ZnF2 (110) [P4_2/mnm] on top of CdS (10-10) [P6_3mc] | r²SCAN+rVV10 with HSE06 band edges | valence band offset (ZnF2 relative to CdS): -2.62 eV | conduction band offset (ZnF2 relative to CdS): 1.35 eV